First-principles data

| Formula | Symmetry | Case | Functional | Remark | Substitutional energy [eV] |
|---|---|---|---|---|---|
| Zr3Si3N8 | R3 | Ge substituting for N (next to 3 Zr), site fraction 1/16 | r2SCAN+rVV10 | doubtful: it includes the strain energy of another functional's geometry | 7.1 |
| Heusler ErCu2In | - | Ge substituting for In, site fraction 1/8 | r2SCAN meta-GGA | - | 0.2 |
| Hf3Zr3NbN7 | Cm | O substituting for N (site 5 of 7), site fraction 1/21 | MACE-MPA-0 (machine-learned potential) | - | -1.1 |
| Hg4SeTe3 | Pmn2_1 | P substituting for Se, site fraction 1/4 | r2SCAN meta-GGA | - | 1.2 |